Calculated properties

Within PBEsol, PbRuAs2 (R3m, No. 160) is found to have a formation energy of 0.27 eV/atom.
Within PBE, PbTiSe3 (Amm2) is found to have a formation energy of -0.69 eV/atom.
Within LAK, CeZnCuO4 (I4mm, No. 107) (remark: doubtful: it includes the strain energy of another functional's geometry) is found to have a formation energy of -2.18 eV/atom.
Ba3CaN2O (P4/mmm, No. 123) was studied in MACE-MPA-0 (machine-learned potential), where its formation energy equals -1.00 eV/atom.
Ta2MoSi6 (Immm, No. 71) was studied in LAK (remark: doubtful: it includes the strain energy of another functional's geometry), where its formation energy equals -0.30 eV/atom.
TaSbO5 (Amm2) was studied in LDA (remark: doubtful: it includes the strain energy of another functional's geometry), where its formation energy equals -2.38 eV/atom.
TiRuO3 (Cc, No. 9) was studied in RPBE (remark: doubtful: it includes the strain energy of another functional's geometry), where its formation energy equals -1.78 eV/atom.
TaSn2S4Se2 (P3m1, No. 156) was studied in PBEsol (remark: doubtful: it includes the strain energy of another functional's geometry), where its formation energy equals -0.53 eV/atom.
MgScAlO4 (R3m) was studied in MACE-MPA-0+D3(BJ) (machine-learned potential), where its formation energy equals -3.02 eV/atom.
Within PBE, L21 Fe2CoGa (Fm-3m) is found to have a formation energy of -0.05 eV/atom.
NiAg (P4/mmm, No. 123) was studied in PET-OMat-S (machine-learned potential), where its formation energy equals 0.28 eV/atom.
Within MACE-MPA-0 (machine-learned potential), SnSiO4 (P-421m) is found to have a formation energy of -2.20 eV/atom.